Fe3PtPd2 (space group Cmmm) by HSE06 (remark: doubtful: it relaxed to a cell whose proportions differ from the given one's by over 8%; without LO-TO splitting) -> ω_max(Γ) 229 cm^-1
Cs2AuI (space group Cmcm) by PET-MAD-S 1.6 (machine-learned potential) (remark: without LO-TO splitting) -> ω_max(Γ) 83 cm^-1
Cu2Ga2STe3 (space group C2) by PBEsol (remark: without LO-TO splitting) -> ω_max(Γ) 304 cm^-1
TiNbVBi (space group I4/mmm), +0.5% (100) biaxial strain by r2SCAN (remark: without LO-TO splitting) -> ω_max(Γ) 252 cm^-1
Cu3NbS2Te2 (space group Cmm2) by r2SCAN (remark: without LO-TO splitting) -> ω_max(Γ) 418 cm^-1
NiCu3Al2 (space group P-3m1) by r2SCAN (remark: without LO-TO splitting) -> ω_max(Γ) 319 cm^-1
BaReF6 (space group R-3) by HSE06 (remark: without LO-TO splitting) -> ω_max(Γ) 649 cm^-1
YC2 (space group P6/mmm) by MACE-MPA-0 (machine-learned potential) (remark: without LO-TO splitting) -> ω_max(Γ) 584 cm^-1